DFT results

| crystal | space group | method | unit cell dimension a [Å] | c lattice constant [Å] | calculated density [g/cm^3] | average distance from each atom to its closest neighbor [Å] | average nearest-neighbor distance around Rb (CN = 2) [Å] |
|---|---|---|---|---|---|---|---|
| Rb5AgO2Te | P4/mmm | DFT-r2SCAN | 5.657 | 9.599 | 3.756 | 2.663 | 2.832 |